DFT results

formula, case, method, ¹³C hyperfine A-tensor eigenvalue closest to zero [MHz], A(¹³C) principal value (second largest in magnitude) [MHz], largest-magnitude principal value of the ¹³C hyperfine tensor [MHz], core-polarization contribution to the ¹³C isotropic hyperfine coupling constant [MHz]
zinc blende CSi, "substitutional B impurity at the C site paired with a C vacancy, 3C polytype, charge 0, spin 1/2, about Cs symmetry, nucleus: C with 4 Si at 1.86 to 1.89 Å, 3.56 Å from the atom with the most spin, mean of 2 alike", DFT-HSE06, 13.0, 13.0, 22.4, -2.92